Calculated properties

Crystal, System, Functional, Remark, E_act [eV], Reverse barrier from the adsorbed products [eV], "Overall reaction barrier, maximum energy rise from any state to a subsequent state, including product desorption [eV]"
amorphous SiO2 surface bearing 4.1 OH groups per nm², "reaction O-H* + O-Mn(C5H5)* → (O)2Mn* + CpH (later ligand exchange; following O-H* + MnCp2 → O-Mn(C5H5)* + CpH; the grafted Mn is bonded to one O and one OH of the surface), 1.45 nm² supercell", RPBE//r2SCAN+rVV10, r2SCAN+rVV10 missed its lab check on barriers; one patch of a glass that a learned potential made, 0.67, 0.61, 0.67